Calculated properties

Q: What does Boltzmann equation in r2SCAN give for monoclinic yttrium oxyorthogermanate (Y2GeO5) in C2/c, no. 15?
A: The Wigner coherence term as a fraction of the total lattice thermal conductivity at 300 K (r2SCAN, Boltzmann transport) is 16.62 %, the max-to-min anisotropy ratio of the phonon thermal conductivity at 300 K from r²SCAN BTE calculations is 1.12, the smallest principal value of the lattice thermal conductivity tensor at 300 K from the Boltzmann transport equation with r²SCAN is 3.02 W/m-K, the mean relative phonon linewidth at 300 K (BTE, r2SCAN) is 2.17 % and the mean phonon thermal conductivity at 300 K calculated with the r2SCAN functional is 3.2 W/m-K.

Q: What does Boltzmann equation in r2SCAN+rVV10 give for trigonal NiPtS2Br2 in P-3m1, no. 164?
A: The Wigner coherence term as a fraction of the total lattice thermal conductivity at 300 K (r2SCAN, Boltzmann transport) is 0.40 % and the mean phonon Γ/ω (r2SCAN+vdW, 300 K) is 0.7 %.

Task: estimate the Boltzmann equation in r2SCAN result for tetragonal Li3B5O8(OH)2 in P41212, no. 92.
Answer: Wigner coherence term as a fraction of the total lattice thermal conductivity at 300 K (r2SCAN, Boltzmann transport) 24.00 % and mean relative phonon linewidth at 300 K (BTE, r2SCAN) 3.00 %

Q: What does Boltzmann equation in r2SCAN give for monoclinic ordered Hf0.5Zr0.5O2 in P21, no. 4?
A: The Wigner coherence term as a fraction of the total lattice thermal conductivity at 300 K (r2SCAN, Boltzmann transport) is 5.00 %, the max-to-min anisotropy ratio of the phonon thermal conductivity at 300 K from r²SCAN BTE calculations is 1.30, the lattice thermal conductivity along the least conductive direction at 300 K (r2SCAN) is 7.80 W/m-K, the mean relative phonon linewidth at 300 K (BTE, r2SCAN) is 1.80 % and the average lattice thermal conductivity at 300 K from the Boltzmann transport equation with r2SCAN is 8.82 W/m-K.

Q: What does Boltzmann equation in r2SCAN give for orthorhombic In16O17 in Amm2, no. 38?
A: The Wigner coherence term as a fraction of the total lattice thermal conductivity at 300 K (r2SCAN, Boltzmann transport) is 3.82 %, the mean relative phonon linewidth at 300 K (BTE, r2SCAN) is 1.89 % and the average lattice thermal conductivity at 300 K from the Boltzmann transport equation with r2SCAN is 13.18 W/m-K.

Q: What does Boltzmann equation in r2SCAN give for tetragonal GaAlTeO6 in P-421m, no. 113?
A: The Wigner coherence term as a fraction of the total lattice thermal conductivity at 300 K (r2SCAN, Boltzmann transport) is 1.65 %, the max-to-min anisotropy ratio of the phonon thermal conductivity at 300 K from r²SCAN BTE calculations is 1.13, the smallest principal value of the lattice thermal conductivity tensor at 300 K from the Boltzmann transport equation with r²SCAN is 21.91 W/m-K, the mean relative phonon linewidth at 300 K (BTE, r2SCAN) is 0.86 % and the mean phonon thermal conductivity at 300 K calculated with the r2SCAN functional is 22.9 W/m-K.

Q: What does Boltzmann equation in r2SCAN+rVV10 give for orthorhombic CsRbInSb2 in Cmcm, no. 63?
A: The Wigner coherence term as a fraction of the total lattice thermal conductivity at 300 K (r2SCAN, Boltzmann transport) is 26.00 %, the max-to-min anisotropy ratio of the phonon thermal conductivity at 300 K from r²SCAN BTE calculations is 3.01, the smallest principal value of the lattice thermal conductivity tensor at 300 K from the Boltzmann transport equation with r²SCAN is 0.18 W/m-K, the mean relative phonon linewidth at 300 K (BTE, r2SCAN) is 4.10 % and the isotropically averaged lattice contribution to the thermal conductivity at 300 K (vdW-corrected r2SCAN) is 0.34 W/m-K.

Q: What does Boltzmann equation in r2SCAN give for rhombohedral Ga3VO7 in R3m, no. 160?
A: The Wigner coherence term as a fraction of the total lattice thermal conductivity at 300 K (r2SCAN, Boltzmann transport) is 11.28 %, the max-to-min anisotropy ratio of the phonon thermal conductivity at 300 K from r²SCAN BTE calculations is 1.08, the smallest principal value of the lattice thermal conductivity tensor at 300 K from the Boltzmann transport equation with r²SCAN is 3.92 W/m-K, the mean relative phonon linewidth at 300 K (BTE, r2SCAN) is 3.89 % and the mean phonon thermal conductivity at 300 K calculated with the r2SCAN functional is 4.14 W/m-K.

Q: What does Boltzmann equation in r2SCAN give for Cu2ZnSiSe3S in Cm?
A: The Wigner coherence term as a fraction of the total lattice thermal conductivity at 300 K (r2SCAN, Boltzmann transport) is 2.06 %, the max-to-min anisotropy ratio of the phonon thermal conductivity at 300 K from r²SCAN BTE calculations is 1.04, the smallest principal value of the lattice thermal conductivity tensor at 300 K from the Boltzmann transport equation with r²SCAN is 5.21 W/m-K, the mean relative phonon linewidth at 300 K (BTE, r2SCAN) is 2.41 % and the average lattice thermal conductivity at 300 K from the Boltzmann transport equation with r2SCAN is 5.28 W/m-K.

Q: What does Boltzmann equation in r2SCAN give for hexagonal ZrNiGe in P-62m, no. 189?
A: The Wigner coherence term as a fraction of the total lattice thermal conductivity at 300 K (r2SCAN, Boltzmann transport) is 5.34 % and the mean relative phonon linewidth at 300 K (BTE, r2SCAN) is 1.38 %.

Q: What does Boltzmann equation in r2SCAN give for CaGa2O4 in P21/c?
A: The Wigner coherence term as a fraction of the total lattice thermal conductivity at 300 K (r2SCAN, Boltzmann transport) is 31.79 % and the mean relative phonon linewidth at 300 K (BTE, r2SCAN) is 2.64 %.

Task: estimate the Boltzmann equation in r2SCAN result for orthorhombic Pd3Pt5Se8 in Pmmm, no. 47.
Answer: Wigner coherence term as a fraction of the total lattice thermal conductivity at 300 K (r2SCAN, Boltzmann transport) 1.24 %